| Formula | Symmetry | Case | Theory | r2SCAN molecular adsorption energy of H<sub>2</sub>S [eV] |
|---|---|---|---|---|
| LaNi3In2 | P-62m | (10-10) surface | r2SCAN | -0.67 |
| CoNiPt<sub>2</sub> | #123 | (102) face | r2SCAN | -0.75 |
| potarite (HgPd) | - | (101) face | r2SCAN | -0.36 |
| TiWNi6 | P-6m2 | (0001) surface | r2SCAN | -0.85 |
| Pd6Au3Ga | P21/m | (31-1) surface | r2SCAN | -0.86 |
| In<sub>4</sub>La<sub>3</sub>Pt<sub>4</sub> | #71 | (011) face | r2SCAN | -0.65 |
| BNi<sub>2</sub> | #140 | (001) face | r2SCAN | -0.59 |
| B<sub>2</sub>Pd<sub>7</sub>Sr<sub>3</sub> | #166 | (0001) face | r2SCAN | -0.69 |
| DyPdPb | P-62m | (11-21) surface | r2SCAN | -0.68 |
| CrPd6Te2 | I-4m2 | (001) surface | r2SCAN | -0.44 |